DFT results

amorphous InGaZnO4 (cooled at 270 K/ps), O atom (bonded to 1 In and 3 Zn; to 1 In, 1 Ga and 2 Zn without the defect; 2.66 Å from the defect) at interstitial H (charge -1; as H on metal; nearest metals Ga at 1.6 Å, Zn at 2.5 Å, Zn at 2.8 Å, Ga at 3.1 Å and Ga at 3.2 Å)
functional: r2SCAN
remark: not checked against measurements; a learned potential made the glass; usually not the lowest form at this charge; without the cell's charged background, about 0.2 eV higher per unit of positive charge; with the core hole its sign may differ
initial-state O 1s core-level binding energy shift relative to the O average in the defect-free film: -0.03 eV
O 1s BE shift (initial state only, same atom, defective minus pristine): -0.18 eV